DFT results

Crystal & Space group & System & Functional & Remark & Formation energy [eV per atom] \\
\hline
Ir2SnGe & P-6m2 & 1 + 1 superlattice & PBEsol & - & -0.21 \\
TaMoRh2 & P4/mmm & (2,2) superlattice & SevenNet-l3i5 (machine-learned potential) & - & -0.29 \\
ZnGa2Se2S2 & Cmm2 & 1 + 1 superlattice & PBEsol & - & -0.67 \\
HfTaTeSSe2 & Pm & 1 + 1 superlattice & HSE06 & doubtful: it includes the strain energy of another functional's geometry & -1.08 \\
Sc4SnGeS2 & P2/m & (1,1) superlattice & PET-MAD-S 1.6 (machine-learned potential) & doubtful: it relaxed to a cell whose proportions differ from the given one's by over 8% & -1.41 \\
Co3Ru3Al5Ge & Cmm2 & (1,1) superlattice & r2SCAN & doubtful: it includes the strain energy of another functional's geometry & -0.57 \\
Mg2ZrTiO6 & R3 & (1,1) superlattice & SCAN & doubtful: it includes the strain energy of another functional's geometry & -3.38 \\
Sn2Ge2SeSTe2 & Pm & - & HSE06 & doubtful: it includes the strain energy of another functional's geometry & -0.20 \\